Formula & Symmetry & System & Functional & DOS within ~0.2 eV of E$_F$ [states/eV per atom] & Mean Fermi speed [10⁵ m/s] \\
\hline
As2 Os1 Pb1 & R3m, #160 & at 4 GPa & PBE & 0.708 & 4.333 \\